Crystal & Space group & Case & Method & ⟨ε⊥⟩ [%] \\
\hline
LaB2C2 & P4/mbm & +1% uniaxial strain along [110] & PBEsol & -0.231 \\
Ga₅Al₂P₂As₅ & R3m & [11̄00] axis strained uniaxially by +1.5% & PBE & -0.321 \\
MnZn₃ & P6₃/mmc & [11̄00] axis strained uniaxially by +2% & PBEsol & -0.575 \\
CaCu5-type LaCo5 & P6/mmm & +0.5% uniaxial strain along [1-100] & PBEsol & -0.190 \\
MgZn3S3Te & P3m1 & -1.5% uniaxial strain along [11-20] & PBEsol & 0.447 \\
Cr₄MnFeB₄ & P4/m & [001] axis strained uniaxially by -0.75% & PBEsol & 0.213 \\
InAlO₃ & R3c & [11̄00] axis strained uniaxially by +1% & PBEsol & -0.298 \\
Ba₂FeSnO₆ & P4/mmm & [001] axis strained uniaxially by -1.5% & PBEsol & 0.397 \\
ordered Sn₀.₂Ge₀.₈Se₀.₂Te₀.₈ & R3m & [0001] axis strained uniaxially by -0.75% & PBEsol & 0.176 \\
MnCoS2 & R-3m & -1% uniaxial strain along [0001] & PBEsol & 0.304 \\
ZrSn₃S₈ & R3̄m & [0001] axis strained uniaxially by +0.8% & PBE & -0.143 \\
TlGaPAs & P3m1 & [0001] axis strained uniaxially by +2% & PBEsol & -0.441 \\
TiNbAlC & P-3m1 & +1.2% uniaxial strain along [0001] & r²SCAN & -0.240 \\
InGaSSe & P-6m2 & -2% uniaxial strain along [1-100] & PBE+D3(BJ) & 0.528 \\
ordered W₀.₅Mo₀.₅S₁.₅Se₀.₅ & P3m1 & [0001] axis strained uniaxially by -3% & PBE+D3(BJ) & 0.164 \\
ordered HgS₀.₅Te₀.₅ & P3m1 & [0001] axis strained uniaxially by +2% & PBEsol & -0.649 \\